Simulation summary

ZrNCl, neutral Zr vacancy in a sheet, 24-atom cell by PBE0@PBE (remark: doubtful) => ionization potential 7.68 eV